According to rev-vdW-DF2, Al(CH3CH(CH2)CH3)2Cl adsorbed on Al/Cu-terminated η2-CuAl(001) (axes b < c < a) has a zero-point energy change on adsorption of -0.05 eV, a net Bader charge on the adsorbate of -0.40 e, a work function change on adsorption (one adsorbate per 1.48 nm²) of -0.06 eV and a highest harmonic wavenumber of the adsorbate of 3005 cm-1.